Simulation summary

Task: estimate the DD-r²SCANH with spin-orbit coupling result for CdLaSbO in P4/nmm, #129.
Answer: theoretical band gap 1.2 eV